[B2GP-PLYP-D3(BJ)//ωB97X-D3(BJ)] O⁻ + W(O)H2⁺ ion-pair channel of gas-phase WO2H2 under electron impact (remark: not checked against measurements): thermochemical threshold at 0 K = 14.56 eV
[r2SCAN ΔSCF on r2SCAN+rVV10 geometries] monoclinic HfO2(-111) hydroxylated to 2.3 bridged and 2.3 terminal OH groups/nm², C atom (in C3H7Cl2Si; bonded to 2 H, C and Si) of the adsorbed product of the step O-H* + Si(nPr)Cl3 → O-Si(nPr)Cl2* + HCl, coverage 0.76 × 10¹⁴ cm⁻² (remark: not checked against measurements; the product may have lower forms): core-level C 1s binding-energy shift (relative to C bonded to 2 H, C and Si in gaseous Si(nPr)Cl3) = -2.14 eV, initial-state part of the C 1s shift (relative to C bonded to 2 H, C and Si in gaseous Si(nPr)Cl3) = -1.06 eV, final-state (screening) part of the C 1s shift (relative to C bonded to 2 H, C and Si in gaseous Si(nPr)Cl3) = -1.08 eV
[rev-vdW-DF2] COH(a) → OH(a) + C(a), NiAl(110), Al/Ni termination (remark: this method missed its lab check): reaction barrier measured from the adsorbed reactant = 0.32 eV
[transition-state theory on r2SCAN+rVV10] a-SiO2 (4.1 OH/nm²), bis(2,4-dimethylpentadienyl)ruthenium adsorbed on a full inhibitor layer of bis(dimethylamino)dimethylsilane (bound by SiMe2(NMe2)2 + H* → SiC4H12N* + C2H7N; 2.1 per nm²), less one molecule per cell,, A = 1.45 nm² per cell (remark: not checked against measurements; one patch of a glass that a learned potential made; the reference layer relaxed to a lower form; the slab has a lower form; with estimated vibrations): Arrhenius activation energy for molecular desorption (250 °C) = 0.67 eV, log10 of the pre-exponential factor for molecular desorption in s⁻¹ at 250 °C = 18.9, log10 of the rate constant for non-dissociative desorption in s⁻¹ at 150 °C = 11.0, log10 of the rate constant for non-dissociative desorption in s⁻¹ at 250 °C = 12.5
[optB88-vdW//rev-vdW-DF2] elementary step CCH2CHC* + * → CCHCHC* + H* on Rh(211) (remark: not checked against measurements): reaction energy for separately adsorbed reactants and products = -0.25 eV
[DD-PBE0 on HSE06 geometries] beta-Si3N4 [P63/m], interstitial C, charge 0, spin 1, about Cs symmetry, nucleus: Si with 4 N at 1.72 to 1.74 Å, 3.3 Å from the atom with the most spin, mean of 2 alike: spin density integrated over the atom's Voronoi cell = 0.001 electrons
[r2SCAN+rVV10//rev-vdW-DF2] surface reaction CH3C(O)O_ads → CH2C(O)O_ads + H_ads on Ir(111) with 9.7 × 10¹⁴ cm⁻² of preadsorbed O, in-plane cell area 1.03 nm² (remark: not checked against measurements; the layer rearranges into a higher form than its reference, and a lower one may exist; the search may have missed a lower arrangement of the layer): reaction energy for separately adsorbed reactants and products = 1.10 eV
[ωB97M-V//ωB97X-D3(BJ)] gaseous Ir(SiH3), name: (silyl)iridium (remark: the singlet is spin-contaminated, so the true gap is probably about twice this): ΔE_elec(singlet − triplet) = 0.23 eV
[r2SCAN-D4//ωB97X-D3(BJ)] gaseous SiH2(OEt)2, name: diethoxysilane (remark: not checked against measurements): vertical ionization potential = 9.63 eV, adiabatic ionisation potential (AIP) = 9.21 eV
[r2SCAN+rVV10//rev-vdW-DF2] reaction of adsorbed cyclo[C(CHCH3)CHCH(O)CHCH] with adsorbed O to adsorbed cyclo[C(CCH3)CHCH(O)CHCH] and OH on Ru(10-11) (remark: the same calculation in rev-vdW-DF2 missed its lab check; a lower path, on which other bonds change too, may exist): activation energy relative to the separately adsorbed reactants = 1.48 eV
[PBEsol on HSE06 geometries] InGaZnO4 [P2/m], Al on Ga's site next to interstitial F, Ga and Zn ordered in rows, charge +2, spin 3/2, about C1 symmetry, nucleus: Zn with 4 O at 1.94 to 2.00 Å, 4.23 Å from the atom with the most spin: C_Q(⁶⁷Zn) = -5.50 MHz, spin density integrated over the atom's Voronoi cell = 0.021 electrons
[harmonic transition-state theory on RPBE//rev-vdW-DF2] elementary step CH3CH2CH* + * → CH3CH2C* + H* on Mo(321): log10 of the rate constant of the forward reaction in s⁻¹ at 200 °C = 9.1, log10 of the rate constant of the forward reaction in s⁻¹ at 300 °C = 9.7, log10 of the rate constant of the forward reaction in s⁻¹ at 400 °C = 10.2, log10 of the reverse rate constant in s⁻¹ at 300 °C, per site at unit coverages = 3.2
[r2SCAN] a-In–Ga–Zn–O with cation ratio In:Ga:Zn = 1:1:2, O atom (bonded to 2 In and 2 Zn; 3.11 Å from the defect) at interstitial H (charge +1; as a hydroxyl; nearest metals Zn at 2.5 Å, Zn at 2.6 Å, In at 2.8 Å, Zn at 2.8 Å and Zn at 2.9 Å) (remark: such values missed their lab check; a learned potential made the glass): electric quadrupole coupling constant C_Q of the O-17 nucleus = -2.40 MHz, electric-field-gradient (EFG) asymmetry η = 0.55
[LAK on r2SCAN geometries] In2O3 (amorphous), In atom (bonded to 5 O and 1 H; to 6 O without the defect; 2.29 Å from the defect) at an O vacancy holding two H (charge 0; as two H on metals; the missing O was bonded to 4 In; nearest metals In at 2.0 Å, In at 2.2 Å, In at 2.3 Å, In at 2.6 Å and In at 3.7 Å) (remark: such values missed their lab check, which had only other elements; a learned potential made the glass): C_Q (e²qQ/h) of ¹¹⁵In = 264 MHz
[RPBE//rev-vdW-DF2] reaction W((CH3)3CN)2(CH3NCH2)(N(CH3)2)* → W((CH3)3CN)2(N(CH3)2)* + CH3NCH2* on W(110) (remark: this method puts whole depositions too far uphill): reaction energy for separately adsorbed reactants and products = -1.24 eV
[r2SCAN] Gd-doped wurtzite AlN with Gd on 41.7% of cation sites, zero stress, single Al28Gd20N48 SQS, homogeneous polarization switching via the nonpolar h-BN-like phase: half of the polarisation reversal 2P_s along the c-axis = 102.1 μC cm⁻²
[PBE0-D3(BJ)/SMD//B3LYP-D4] Si–Si bond rupture in aqueous medium with F⁻ as the etching species (silicon represented by the cluster SiHF2–SiH3), 3 additional explicit water molecules, 1 M etchant, associative mechanism (remark: this method missed its lab check; in ωB97M-V/SMD it lies below a neighboring minimum, so is no barrier from that side): ΔG(isolated reactants → TS4 with 2 H transfers) at 25 °C = 27.6 kJ mol⁻¹
[one-shot HSE06 on r2SCAN+rVV10 orbitals and geometries] T-phase (P42/nmc) ZrO2 (112) film with 8 layers of metal ions and vacuum on both sides, planes indexed using lattice constants 3.6, 3.6, 5.2 Å, surface oxygen replaced by NH, 1 on each face of the 37 Å² cell (remark: not checked against measurements): parent-crystal ΔE vs. bulk monoclinic (P21/c) = 96.6 meV per cation
[PBEsol on r2SCAN+rVV10 geometries] free-standing (001) slab of polar orthorhombic (Pca21) Hf0.5Zr0.5O2 with 6 cation layers, polar axis c, Hf and Zr in alternate planes, 1×2 cell, with 2 × (OH⁻ added on the positive face and H⁺ added on the negative face), doped with 1 Ti for Hf per 53 Å² cell, dopants in the outermost cation layer at the polarization's positive face (remark: not checked against measurements): energy of solution of rutile TiO2 with formation of monoclinic HfO2 = -0.684 eV per Ti
[r2SCAN] PdH [Fm-3m], r2SCAN structure (remark: the lattice has imaginary phonons at 295 K in one or more functionals): average Fermi velocity = 8.34 ×10⁵ m/s
[RPBE ΔSCF on r2SCAN+rVV10 geometries] clean (0001) surface of cobalt, C atom (bonded to H, O and 2 C) of intact adsorbed iPrOH, coverage 1.19 × 10¹⁴ cm⁻² (remark: not checked against measurements): core-level C 1s binding-energy shift (relative to C bonded to H, O and 2 C in gaseous iPrOH, after adding the adsorbate-free surface's work function) = -1.03 eV
[RPBE//rev-vdW-DF2] surface reaction Ta(CH3O)2(NH3)* → Ta(CH3O)2* + NH3* on the N termination of ε-phase TaN(10-11) (remark: the barrier may be too low, as DFT didn't follow the whole path): reaction barrier measured from the adsorbed reactant = 0.44 eV
[ωB97X-D3(BJ)] gaseous Cu(allyl), name: (allyl)copper: q_Hirshfeld(Cu) = 0.31 e, Hirshfeld charge on the C3H5 (allyl) ligand = -0.31 e
[transition-state theory on CCSD(T)//PBE0-D3(BJ)] the gas-phase reaction La(NMe2)3 → LaH(NMe2)2 + MeN=CH2 (remark: not checked against measurements; the saddle lies below the separated products): log10 k∞ (s⁻¹) at 200 °C = -1.4, log10 k∞ (s⁻¹) at 300 °C = 2.3, log10 k∞ (s⁻¹) at 400 °C = 4.8